DFT results

harmonic transition-state theory on r2SCAN+rVV10//rev-vdW-DF2 predicts that the reaction CH3NC(CH3)O* → CH3NC(CH2)O* + H* on Ru(10-11) (remark: the same calculation in rev-vdW-DF2 missed its lab check on barriers) has a log10 of the forward rate constant in s⁻¹ (200 °C) of 8.0, a log10 of the forward rate constant in s⁻¹ (300 °C) of 8.8, a log10 of the forward rate constant in s⁻¹ (400 °C) of 9.4 and a log10 of the backward rate constant in s⁻¹ (300 °C, per site at unit coverages) of 5.0.
harmonic transition-state theory on RPBE//rev-vdW-DF2 predicts that the reaction CH3CHO* + O* → CH3CO* + OH* on Mo(110) (remark: a lower path, on which other bonds change too, may exist) has a log10 of the forward rate constant in s⁻¹ (200 °C, per site at unit coverages) of -2.9, a log10 of the forward rate constant in s⁻¹ (300 °C, per site at unit coverages) of -0.1, a log10 of the forward rate constant in s⁻¹ (400 °C, per site at unit coverages) of 1.9 and a log10 of the backward rate constant in s⁻¹ (300 °C, per site at unit coverages) of 4.7.